rhombohedral perovskite BiAlO3; hybrid DFT (HSE06); computed band gap 4.22 eV
AgPtTe3 in R3m; optB86b-vdW; energy of formation -0.16 eV/atom
Cd1 Ge1 O6 Te1 in P312; a calculation of effective masses (r2SCAN on HSE06's structure, without spin-orbit coupling); hole mass in the lightest direction 2.21 mₑ; hole mass in the heaviest direction 4.16 mₑ; holes' distance to the next band at their edge 0.17 eV; electrons' least distance to the next band, among the states near their edge 3.80 eV; holes' least distance to the next band, among the states near their edge 0.02 eV
silver monoxide (AgO) in Cccm; DFT (r2SCAN); width of the clear window above the lowest plasmon 0.00 eV; width of the hyperbolic range of photon energy 0.00 eV; chroma C* 7; lightness L* 63; redness a* -1; yellowness b* -7
potassium iodate (KIO3) in R3; hybrid DFT (HSE06); computed least direct gap 4.13 eV; vs experimental value: KIO3 (P1): optical gap = 4.02 eV (single crystal, 298 K, optical absorption edge)
ordered Sn0.5Ge0.5Te in R3m; r2SCAN+rVV10; volume 31.1 Å³/atom
BeGeO3 in C2/m; DFT (r2SCAN); density 5.07 g/cm³; energy above competing phases 60 meV/atom; cohesive energy 5.47 eV/atom
B2 Mg1 Ni3 in P6222; DFT (r2SCAN); mean linear thermal expansion at 300 K in the full quasi-harmonic approximation by r2SCAN 9.7 10⁻⁶/K; share of the positive part of the expansion at 300 K that modes with a negative Grüneisen parameter cancel, by r2SCAN 0.0 %